First-principles data

Compound  Space group  Functional  Bulk modulus [GPa]
Zn2Ti3O8  P63mc  DFT (r2SCAN)  164